DFT results

formula	case	functional	remark	initial-state ΔBE(O 1s) vs. the O mean in the defect-free film [eV]	O 1s BE shift (initial state only, same atom, defective minus pristine) [eV]
non-crystalline InGaZnO4 formed by cooling at 270 kelvin per picosecond	O atom (bonded to 2 Ga and 2 Zn; 3.79 Å from the defect) at an O vacancy (charge +2; the missing O was bonded to 1 Ga and 2 Zn; nearest metals Ga at 2.0 Å, Ga at 3.0 Å, Zn at 3.0 Å, Zn at 3.0 Å and Ga at 3.1 Å)	DFT (r2SCAN)	not checked against measurements; a learned potential made the glass; includes a lasting rearrangement of the glass; without the cell's charged background, about 0.2 eV higher per unit of positive charge; with the core hole its sign may differ	0.69	0.14